orthorhombic La₂Sn₅ [Cmmm] by r2SCAN meta-GGA => D(E_F) 0.37 per eV per atom
rhombohedral Mg₂ScTi₃S₈ [R-3m] by r2SCAN meta-GGA => D(E_F) 0.18 per eV per atom
tetragonal BaIn₄Sn₃ [P4/mmm] by r2SCAN meta-GGA => D(E_F) 0.31 per eV per atom
YPt2Si2 [I4/mmm] by r2SCAN meta-GGA => D(E_F) 0.54 per eV per atom
monoclinic Mo₆Fe₃NiN₂ [P2₁] by r2SCAN meta-GGA => D(E_F) 0.56 per eV per atom
orthorhombic DyCoSi₂ [Cmcm] by r2SCAN meta-GGA => D(E_F) 0.44 per eV per atom
monoclinic La₄RhPtAu₂ [P2/m] by r2SCAN meta-GGA => D(E_F) 0.54 per eV per atom
NbPdPt6 [Fmmm] by r2SCAN meta-GGA => D(E_F) 0.64 per eV per atom
tetragonal MnNi₂Pt [P4/mmm] by r2SCAN meta-GGA => D(E_F) 0.47 per eV per atom
tetragonal Mn₃FeN₄ [I-42m] by r2SCAN meta-GGA => D(E_F) 0.21 per eV per atom
monoclinic Y₄RuPd [C2/c] by r2SCAN meta-GGA => D(E_F) 0.76 per eV per atom
CaGe2As2 [P42mc] by r2SCAN meta-GGA => D(E_F) 0.018 per eV per atom